DFT results

According to r2SCAN meta-GGA, the (100) Sn<sub>2</sub>IF<sub>3</sub> surface (Cmcm, No. 63) (top layer a half layer of Sn<sub>2</sub>IF<sub>3</sub>, then Sn<sub>2</sub>IF<sub>3</sub>, from the bulk band edges) has a VBM depth below vacuum of 5.59 eV.
According to r2SCAN meta-GGA, Gd3NbO7 (Cmcm) has a volume per atom of 13.7 Å3/atom.
According to r2SCAN+rVV10 with HSE06 band edges, Al<sub>Ge</sub> in orthorhombic GeS (Pnma, No. 62) (growth conditions most conducive to defect formation) has a formation energy at the VBM for charge state +1 of 0.95 eV, a formation energy at the VBM for charge state 0 of 1.74 eV and a formation energy at the VBM for charge state -1 of 2.69 eV.
At the r2SCAN meta-GGA level, the (100) surface of Zr<sub>2</sub>CoH<sub>5</sub> (zirconium cobalt hydride) (P4/ncc, No. 130) (top layer H, then Zr) shows a sphere-integrated magnetisation of the outermost cobalt atoms of 0.95 Bohr magnetons.
At the r2SCAN with HSE06 band edges level, Y vacancy in delafossite YCuO2 (R-3m) (in the growth that favours it most) (remark: further charges may be stable) shows a defect formation energy E^f for a mid-gap Fermi level of 1.57 eV.
At the r2SCAN+U+rVV10 level, Mn3Cl7F (Cm) shows a magnetic polarization J of 0.63 T and a Fermi-level spin polarization of 100 %.
At the HSE06 hybrid DFT level, the Ti<sub>Al</sub>–C<sub>Al</sub> complex in α-Al<sub>2</sub>O<sub>3</sub> (remark: C_Al–Ti_Al(0) has rearranged away from the named sites) shows an association energy (positive = bound) for (C<sub>Al</sub>–Ti<sub>Al</sub>)<sup>0</sup> formed from C<sub>Al</sub><sup>0</sup> + Ti<sub>Al</sub><sup>0</sup> of 1.32 eV.
According to r2SCAN with HSE06 band edges, Bi vacancy in Sr4Bi2O9 (P21/c) (site 2b at 0.5 0 0) (remark: further charges may be stable) has a (3+/2+) triple donor level above the valence band of 1.15 eV, a (3+/2+) triple donor level below the conduction band of 1.21 eV, a (2+/0) transition level above the valence band of 1.23 eV, a (2+/0) transition level below the conduction band of 1.13 eV, a (0/-) acceptor level above the valence band of 1.43 eV and a (0/-) acceptor level below the conduction band of 0.93 eV.
According to r2SCAN meta-GGA, Cs3La(N3)6 (P-1) has an enthalpy of formation of -0.16 eV/atom.
At the r2SCAN meta-GGA level, the (011) AsPO<sub>5</sub> surface (P2<sub>1</sub>2<sub>1</sub>2<sub>1</sub>, No. 19) (top layer O, then O, P and 2 O) shows a WF of 8.55 eV.
At the HSE06 hybrid DFT level, F<sub>i</sub> migration in zinc-blende BN (q=+1) (remark: r2SCAN's barrier changed by +0.38 eV from the smaller supercell to the larger, so it may not be converged in the cell's size; r2SCAN's value in the smaller cell, where this and the later corrections are taken, differs from the larger cell's by 0.23 eV; this method missed its lab check) shows an energy barrier for migration in three dimensions of 2.10 eV.
At the r2SCAN meta-GGA level, neutral Va<sub>Hg</sub> in Hg<sub>2</sub>ZnS<sub>3</sub> (mercury zinc sulfide) (P3m1, No. 156) (mercury-rich environment, lattice site 1b: x/a = 1/3, y/b = 2/3, z/c = 0.35) shows a defect formation enthalpy ΔH<sub>f</sub> of 1.86 eV.
At the HSE06 hybrid DFT level, the (010) surface of La2ZnTiO6 (P21/c) (ending in O over O and La, from the bulk band edges) shows a VBM depth below vacuum of 6.87 eV.
At the r2SCAN with HSE06 band edges level, Si<sub>V</sub> in columbite-type ZnV<sub>2</sub>O<sub>6</sub> (remark: further charges may be stable) shows an emission FWHM at 300 K for electron capture in charge state 0 of 0.59 eV.
According to r2SCAN+rVV10 with HSE06 band edges, Hf<sub>In</sub> in InP (indium phosphide) has a (+/0) donor level above the valence band of 1.41 eV and a (+/0) donor level below the conduction band of 0.01 eV.
At the r2SCAN with HSE06 band edges level, Mg on La's site in LaCuSe2 (P21/c) (in the growth that favours it most) (remark: further charges may be stable) shows a formation energy at the VBM for charge state +1 of 1.44 eV and a formation energy at the VBM for charge state -1 of 1.57 eV.
At the r2SCAN meta-GGA level, the (01-12) surface of Ba<sub>2</sub>SrWO<sub>6</sub> (barium strontium tungsten oxide) (R-3, No. 148) (top layer O, then 2 Ba and, on the other side, top layer 2 O, then SrW) shows a surface energy averaged over both terminations of 0.88 J/m², an E<sub>SS</sub> − E<sub>V</sub> (filled surface states) of 0.54 eV and a tensile surface stress averaged over both faces and all in-plane directions of 1.1 N/m.
At the DD-RSH-CAM level, Va<sub>P</sub> in RuSi<sub>4</sub>P<sub>4</sub> (P1, No. 1) (position 1a, x/a = 0.16, y/b = 0.02, z/c = 0.32) shows a (+/0) donor level above the valence band of 0.98 eV, a (+/0) donor level below the conduction band of 1.11 eV, a (0/-) acceptor level above the valence band of 1.14 eV, a (0/-) acceptor level below the conduction band of 0.95 eV, a (-/2-) double acceptor level above the valence band of 1.75 eV and a (-/2-) double acceptor level below the conduction band of 0.34 eV.
At the HSE06 hybrid DFT level, a random alloy of CaMo0.25Mn0.75O3 (Pnma) shows a calculated E<sub>gap</sub> of 1.87 eV.
At the HSE06 hybrid DFT level, B<sub>Ge</sub> in antiperovskite Sr<sub>3</sub>GeO (Pnma, No. 62) shows a (0/-) acceptor level above the valence band of 0.32 eV and a (0/-) acceptor level below the conduction band of 0.41 eV.
At the HSE06 hybrid DFT level, the (100) surface of MgZr<sub>2</sub>O<sub>5</sub> (magnesium zirconium oxide) (Cmcm, No. 63) (top layer MgZr<sub>2</sub>O<sub>5</sub>, then MgZr<sub>2</sub>O<sub>5</sub>, from the bulk band edges) shows a VBM depth below vacuum of 7.25 eV.
According to r2SCAN meta-GGA, AgNi(SO<sub>4</sub>)<sub>2</sub> (R-3, No. 148) has a volume per atom of 11.4 Å3/atom.
According to r2SCAN meta-GGA, the (010) surface of La2Pt3Al4Si2 (Cmmm) (ending in Pt over 2 Al, Pt and 2 Al) has a WF of 4.37 eV.
At the r2SCAN meta-GGA level, the (10-11) Al<sub>6</sub>C<sub>3</sub>N<sub>2</sub> surface (R-3m, No. 166) (top layer Al, then N) shows a γ<sub>surf</sub> of 1.54 J/m².